Calculations on tetragonal Ca2LiN4Np (space group #139) with DFT (r2SCAN) yield a mean Bader basin volume (Li) of 3.7 Å³, a mean Bader basin volume (Ca) of 11.8 Å³, a mean Bader basin volume (Np) of 14.7 Å³ and a mean Bader basin volume (N) of 16.5 Å³. Calculations on matlockite-type neodymium oxychloride with DFT (r2SCAN) yield a mean Bader basin volume (Nd) of 17.1 Å³, a mean Bader basin volume (O) of 12.7 Å³ and a mean Bader basin volume (Cl) of 26.0 Å³. With DFT (r2SCAN), we obtain for cubic AlIrMnV (space group #216) a mean Bader basin volume (V) of 9.0 Å³, a mean Bader basin volume (Mn) of 13.1 Å³, a mean Bader basin volume (Ir) of 24.1 Å³ and a mean Bader basin volume (Al) of 4.7 Å³. Calculations on monoclinic Cl12Cu3PaRb2 (space group #12) with r2SCAN+U+rVV10 yield a mean Bader basin volume (Rb) of 28.1 Å³, a mean Bader basin volume (Cu) of 13.0 Å³, a mean Bader basin volume (Pa) of 17.6 Å³ and a mean Bader basin volume (Cl) of 30.6 Å³. With DFT (r2SCAN), we obtain for trigonal AlFe8Ti3 (space group #156) a mean Bader basin volume (Ti) of 10.7 Å³, a mean Bader basin volume (Fe) of 14.2 Å³ and a mean Bader basin volume (Al) of 11.1 Å³. With DFT (r2SCAN), we obtain for Hf2V4Ga3C3 (space group C2/c) a mean Bader basin volume (Hf) of 13.7 Å³, a mean Bader basin volume (V) of 9.5 Å³, a mean Bader basin volume (Ga) of 18.2 Å³ and a mean Bader basin volume (C) of 11.3 Å³. Calculations on La3Pd5Ge (space group Imma) with DFT (r2SCAN) yield a mean Bader basin volume (La) of 21.4 Å³, a mean Bader basin volume (Pd) of 22.4 Å³ and a mean Bader basin volume (Ge) of 16.2 Å³. With r2SCAN+rVV10, we obtain for monoclinic C2H9Ag2N2S3Sb (space group #7) a mean Bader basin volume (Ag) of 20.5 Å³, a mean Bader basin volume (Sb) of 22.3 Å³, a mean Bader basin volume (C) of 7.9 Å³, a mean Bader basin volume (N) of 13.3 Å³, a mean Bader basin volume (H) of 4.7 Å³ and a mean Bader basin volume (S) of 28.4 Å³. Calculations on TmNiSb (space group F-43m) with DFT (r2SCAN) yield a mean Bader basin volume (Tm) of 15.4 Å³, a mean Bader basin volume (Ni) of 16.4 Å³ and a mean Bader basin volume (Sb) of 29.1 Å³. Calculations on orthorhombic Al4NiY (space group #51) with DFT (r2SCAN) yield a mean Bader basin volume (Y) of 16.5 Å³, a mean Bader basin volume (Ni) of 28.9 Å³ and a mean Bader basin volume (Al) of 14.2 Å³. Calculations on hexagonal La7Rh3 (space group #186) with DFT (r2SCAN) yield a mean Bader basin volume (La) of 29.0 Å³ and a mean Bader basin volume (Rh) of 30.3 Å³. Calculations on orthorhombic Al2PbS2Se2 (space group #66) with r2SCAN+rVV10 yield a mean Bader basin volume (Pb) of 25.3 Å³, a mean Bader basin volume (Al) of 5.6 Å³, a mean Bader basin volume (Se) of 35.0 Å³ and a mean Bader basin volume (S) of 31.8 Å³. With r2SCAN+rVV10, we obtain for BaTlInAs2 (space group C2/m) a mean Bader basin volume (Ba) of 28.4 Å³, a mean Bader basin volume (Tl) of 33.9 Å³, a mean Bader basin volume (In) of 22.5 Å³ and a mean Bader basin volume (As) of 33.2 Å³. With r2SCAN+rVV10, we obtain for orthorhombic C3H7CdCl2NO2 (space group #33) a mean Bader basin volume (N) of 12.5 Å³, a mean Bader basin volume (H) of 4.5 Å³, a mean Bader basin volume (Cd) of 15.1 Å³, a mean Bader basin volume (C) of 7.1 Å³, a mean Bader basin volume (O) of 15.1 Å³ and a mean Bader basin volume (Cl) of 29.3 Å³. With r2SCAN+U, we obtain for triclinic CsNiO8Tc2 (space group #2) a mean Bader basin volume (Cs) of 35.6 Å³, a mean Bader basin volume (Ni) of 8.6 Å³, a mean Bader basin volume (Tc) of 11.8 Å³ and a mean Bader basin volume (O) of 17.1 Å³. Calculations on orthorhombic C4H5BK2O7 (space group #19) with r2SCAN+rVV10 yield a mean Bader basin volume (K) of 19.9 Å³, a mean Bader basin volume (H) of 3.1 Å³, a mean Bader basin volume (B) of 1.6 Å³, a mean Bader basin volume (C) of 8.3 Å³ and a mean Bader basin volume (O) of 17.2 Å³. Calculations on tetragonal Rh9Ti2W (space group #123) with DFT (r2SCAN) yield a mean Bader basin volume (Ti) of 9.0 Å³, a mean Bader basin volume (W) of 12.8 Å³ and a mean Bader basin volume (Rh) of 15.2 Å³. Calculations on TiMnRhPt (space group F-43m) with DFT (r2SCAN) yield a mean Bader basin volume (Ti) of 9.2 Å³, a mean Bader basin volume (Mn) of 10.6 Å³, a mean Bader basin volume (Rh) of 18.3 Å³ and a mean Bader basin volume (Pt) of 21.4 Å³. Calculations on hexagonal NbNiZn (space group #194) with DFT (r2SCAN) yield a mean Bader basin volume (Nb) of 14.2 Å³, a mean Bader basin volume (Ni) of 13.8 Å³ and a mean Bader basin volume (Zn) of 13.1 Å³. Calculations on Ta4Ir5In (space group Pmmm) with DFT (r2SCAN) yield a mean Bader basin volume (Ta) of 12.7 Å³, a mean Bader basin volume (Ir) of 19.1 Å³ and a mean Bader basin volume (In) of 14.4 Å³. With DFT (r2SCAN), we obtain for CoIr6Zn (space group C2/m) a mean Bader basin volume (Co) of 9.3 Å³, a mean Bader basin volume (Ir) of 15.2 Å³ and a mean Bader basin volume (Zn) of 9.3 Å³. Calculations on La2AgAl (space group Pmm2) with DFT (r2SCAN) yield a mean Bader basin volume (La) of 25.0 Å³, a mean Bader basin volume (Ag) of 28.7 Å³ and a mean Bader basin volume (Al) of 27.9 Å³. With DFT (r2SCAN), we obtain for triclinic Al24La4Pt9 (space group #2) a mean Bader basin volume (La) of 21.2 Å³, a mean Bader basin volume (Pt) of 37.4 Å³ and a mean Bader basin volume (Al) of 9.2 Å³. Calculations on monoclinic Ga8La3Zn3 (space group #12) with DFT (r2SCAN) yield a mean Bader basin volume (La) of 22.5 Å³, a mean Bader basin volume (Zn) of 17.7 Å³ and a mean Bader basin volume (Ga) of 20.2 Å³. Calculations on orthorhombic AlS2Zr6 (space group #58) with DFT (r2SCAN) yield a mean Bader basin volume (Zr) of 18.6 Å³, a mean Bader basin volume (Al) of 23.4 Å³ and a mean Bader basin volume (S) of 21.2 Å³. With DFT (r2SCAN), we obtain for Ni2Ta9Se6 (space group P-62m) a mean Bader basin volume (Ni) of 15.3 Å³, a mean Bader basin volume (Ta) of 15.5 Å³ and a mean Bader basin volume (Se) of 24.6 Å³. With DFT (r2SCAN), we obtain for tetragonal As2BaCu2 (space group #129) a mean Bader basin volume (Ba) of 24.0 Å³, a mean Bader basin volume (Cu) of 14.5 Å³ and a mean Bader basin volume (As) of 23.3 Å³. With r2SCAN+rVV10, we obtain for triclinic C3I10La7 (space group #2) a mean Bader basin volume (La) of 23.7 Å³, a mean Bader basin volume (C) of 16.2 Å³ and a mean Bader basin volume (I) of 47.9 Å³. Calculations on tetragonal Ni5SbSi (space group #123) with DFT (r2SCAN) yield a mean Bader basin volume (Ni) of 11.9 Å³, a mean Bader basin volume (Si) of 10.7 Å³ and a mean Bader basin volume (Sb) of 16.5 Å³. Calculations on orthorhombic BaMg2Sr2 (space group #63) with DFT (r2SCAN) yield a mean Bader basin volume (Ba) of 38.7 Å³, a mean Bader basin volume (Sr) of 36.0 Å³ and a mean Bader basin volume (Mg) of 51.8 Å³. With DFT (r2SCAN), we obtain for double perovskite IrNaO6Pr2 a mean Bader basin volume (Na) of 6.9 Å³, a mean Bader basin volume (Pr) of 17.0 Å³, a mean Bader basin volume (Ir) of 11.1 Å³ and a mean Bader basin volume (O) of 13.2 Å³. Calculations on monoclinic C16H13AuCl4N2 (space group #7) with r2SCAN+rVV10 yield a mean Bader basin volume (N) of 13.6 Å³, a mean Bader basin volume (H) of 6.0 Å³, a mean Bader basin volume (Au) of 19.3 Å³, a mean Bader basin volume (C) of 10.7 Å³ and a mean Bader basin volume (Cl) of 31.8 Å³.